Simulation summary

Within r²SCAN+rVV10, Cl_1 on Re(0001) is found to have a d_min(adatom–Re) at the lowest-energy adsorption site of 2.50 Å, an adsorption height at the most stable site, measured from the clean surface's topmost atom of 1.92 Å, a Bader charge q in the most favorable site of -0.55 e, an abs(m_s) of the adatom from Hirshfeld partitioning, lowest-energy adsorption site of 0.00 μB and an E(hcp) − E(fcc) of -0.121 eV.